Simulation summary

According to r2SCAN+rVV10, Rb2PbSe3 in No. 12 has a net magnetization of 0.00 μB/atom.

At the r2SCAN meta-GGA level, Pd7InBi13 in No. 146 shows a net magnetization of 0.00 μB/atom.

According to r2SCAN+rVV10, AlVO4 in Cmcm has a net magnetization of 0.00 μB/atom.

At the r2SCAN+U level, Cu3Al2W2O12 in No. 201 shows a net magnetization of 0.00 μB/atom.

At the r2SCAN+rVV10 level, CaMgCl4 in No. 10 shows a net magnetization of 0.00 μB/atom.

According to r2SCAN+rVV10, bismuth sulfide (Bi2S3) in No. 12 has a net magnetization of 0.00 μB/atom.

At the r2SCAN meta-GGA level, Ca2Al2Hf2O9 in No. 60 shows a net magnetization of 0.00 μB/atom.

According to r2SCAN meta-GGA, Mn3CoSi4 in No. 146 has a net magnetization of 0.78 μB/atom.

At the DFT (PBEsol) level, In7Zr10N15 in No. 164 shows a net magnetization of 0.00 μB/atom.

According to r2SCAN+rVV10, BiMo2O7F in No. 2 has a net magnetization of 0.00 μB/atom.

According to r2SCAN+rVV10, RbOsO4 in No. 60 has a net magnetization of 0.00 μB/atom.

At the HSE06 hybrid DFT level, Sr4HfTi3O12 in No. 88 shows a net magnetization of 0.00 μB/atom.

According to r2SCAN+rVV10, Mg3ZnTe4 in No. 215 has a net magnetization of 0.00 μB/atom.

According to r2SCAN meta-GGA, Lu4Zr3O12 in No. 2 has a net magnetization of 0.00 μB/atom.

At the r2SCAN meta-GGA level, Y2ReO6 in No. 136 shows a net magnetization of 0.11 μB/atom.

At the r2SCAN meta-GGA level, CoRuAs2 in Pmn21 (remark: the magnetic order is undecided) shows a net magnetization of 0.00 μB/atom.

According to r2SCAN+rVV10, NaZr2BTe2 in No. 164 has a net magnetization of 0.00 μB/atom.

At the r2SCAN+rVV10 level, PbTe23S12O84 in No. 1 shows a net magnetization of 0.00 μB/atom.

According to HSE06 hybrid DFT, Ni2FeSbO6 in R3 has a net magnetization of 0.10 μB/atom.

At the r2SCAN meta-GGA level, K2Ti4O9 in P-3c1 shows a net magnetization of 0.00 μB/atom.

At the r2SCAN+rVV10 level, cesium hexafluorotantalate (CsTaF6) in No. 148 shows a net magnetization of 0.00 μB/atom.

According to PBE0, Lu8Si4O19(O2) in No. 1 has a net magnetization of 0.00 μB/atom.

According to r2SCAN+rVV10, Cu2ZnS3 in No. 194 has a net magnetization of 0.00 μB/atom.

According to r2SCAN meta-GGA, RhV7S14 in P-3 (remark: the magnetic order is undecided) has a net magnetization of 0.29 μB/atom.

At the r2SCAN+rVV10 level, KSr4Au2Si2Cl3 in No. 166 shows a net magnetization of 0.00 μB/atom.

According to r2SCAN meta-GGA, Pd2InAl in No. 194 has a net magnetization of 0.00 μB/atom.

According to r2SCAN+rVV10, K2Na2Bi2Si2O7(CO3)2 in No. 5 has a net magnetization of 0.00 μB/atom.

According to r2SCAN meta-GGA, Ti4Fe7Si in No. 164 has a net magnetization of 0.93 μB/atom.

At the r2SCAN meta-GGA level, Zr3Nb8C7 in P-3m1 shows a net magnetization of 0.00 μB/atom.

According to r2SCAN+rVV10, magnesium fluoride (MgF2) in No. 10 has a net magnetization of 0.00 μB/atom.

At the r2SCAN meta-GGA level, Zr6Au3C4 in No. 194 (remark: the magnetic order is undecided) shows a net magnetization of 0.05 μB/atom.

At the r2SCAN meta-GGA level, TaMn2Al5 in No. 139 shows a net magnetization of 0.63 μB/atom.